DFT results

We ran GGA-PBEsol on tetragonal molybdenum nickel silicide (MoNi₅Si₆) (No. 99) (remark: without LO-TO splitting) and found that its maximum zone-center phonon frequency (no LO-TO splitting) is 430 1/cm. We ran MACE-MPA-0 (machine-learned potential) on tetragonal intermetallic Re₄Fe₂PdNi₃ (No. 99) (remark: without LO-TO splitting) and found that its maximum zone-center phonon frequency (no LO-TO splitting) is 228 1/cm. When Mg3SnPb2As3Sb3 (Cm) is calculated with GGA-PBEsol (remark: without LO-TO splitting), the maximum zone-center phonon frequency (no LO-TO splitting) is 295 1/cm. We ran SevenNet-l3i5 (machine-learned potential) on Ti2Co2Cu2PbAl (P-4m2) (remark: without LO-TO splitting) and found that its maximum zone-center phonon frequency (no LO-TO splitting) is 311 1/cm. When orthorhombic intermetallic CoCuAl₂ (No. 67) is calculated with HSE (remark: without LO-TO splitting), the maximum zone-center phonon frequency (no LO-TO splitting) is 527 1/cm. We ran DFT-LDA on tetragonal Ti₂Rh₂CoCuAl₂ (No. 115) (remark: without LO-TO splitting) and found that its maximum zone-center phonon frequency (no LO-TO splitting) is 363 1/cm. We ran SevenNet-0 (machine-learned potential) on CaTl2Se2O8 (R-3m) (remark: without LO-TO splitting) and found that its maximum zone-center phonon frequency (no LO-TO splitting) is 858 1/cm. When K2TlAs (Amm2) is calculated with GGA-PBEsol (remark: without LO-TO splitting), the maximum zone-center phonon frequency (no LO-TO splitting) is 159 1/cm.